First-principles data

Calculations on a neutral In-on-Mg antisite in MgRh4In3 (I4/mmm) (32-atom cell) with PBEsol yield a density of states within about 0.4 eV of the Fermi level of 0.319 states/eV per atom.
With HSE06, we obtain for Si-site Al (Al_Si) (site 1 of 2) in Nb3WSi2C6 (#156) (1/6 substitution) a density of states within about 0.4 eV of the Fermi level of 0.302 states/eV per atom.
Calculations on Zr-site Ti (Ti_Zr) in MgSc2Zr (#123) (1/8 substitution) with PBEsol yield a density of states within about 0.4 eV of the Fermi level of 1.100 states/eV per atom.
Calculations on Ir-site Au (Au_Ir) (next to 10 Ir and 2 Ti) in TiIr7 (#225) (1/28 substitution) with HSE06 yield a density of states within about 0.4 eV of the Fermi level of 0.519 states/eV per atom.
Calculations on a neutral Ti-site vacancy (V_Ti) in ScTiAl6 (#123) (64-atom simulation cell) with v2-sregTM yield a density of states within about 0.4 eV of the Fermi level of 0.384 states/eV per atom.
Calculations on Ag-site Au (Au_Ag) (site 1 of 5) in Ag12AlSn3 (#123) (8.33% Au-doped) with r2SCAN (remark: doubtful) yield a density of states within about 0.4 eV of the Fermi level of 0.265 states/eV per atom.
Calculations on neutral antisite Si on the Ta sublattice (Si_Ta) (5-fold site) in Ta2VC2Si (#107) (30-atom simulation cell) with r²SCAN+SOC yield a density of states within about 0.4 eV of the Fermi level of 0.360 states/eV per atom.
Calculations on ordered Sn0.4Ge0.6 (#8) with HSE06 yield a density of states within about 0.4 eV of the Fermi level of 0.034 states/eV per atom.
With optB88-vdW, we obtain for neutral antisite Te on the Ir sublattice (Te_Ir) in La4IrPdTe2 (#10) (32-atom simulation cell) a density of states within about 0.4 eV of the Fermi level of 0.647 states/eV per atom.
With HSE06, we obtain for TiNiPt2Al2 (#6) (remark: doubtful: the average over energy may be far from the value at the Fermi level itself, and can even change the other way) a density of states within about 0.4 eV of the Fermi level of 0.504 states/eV per atom.
Calculations on neutral antisite In on the Ca sublattice (In_Ca) in Ca2Cu3InGa4 (#115) (30-atom simulation cell) with r2SCAN yield a density of states within about 0.4 eV of the Fermi level of 0.385 states/eV per atom.
Calculations on a neutral B vacancy in MgB (R-3m) (52-atom cell) with HSE06 yield a density of states within about 0.4 eV of the Fermi level of 0.167 states/eV per atom.